First-principles data

- 4H-silicon carbide, substitutional arsenic impurity at the silicon site adjacent to a substitutional vanadium impurity at the silicon site, 4H polytype, charge +1, spin 1/2, on the hexagonal site of Si and the quasi-cubic site of Si, about Cs symmetry, nucleus: Si with 4 C at 1.87 to 1.89 Å, 3.11 Å from the atom with the most spin, mean of 2 alike: r2SCAN on HSE06 geometries (remark: the isotropic part lacks core polarization) isotropic ²⁹Si hyperfine parameter A_iso -12.4 MHz, ²⁹Si anisotropic HFCC A_aniso (A∥ = A_iso + 2A_aniso) -0.75 MHz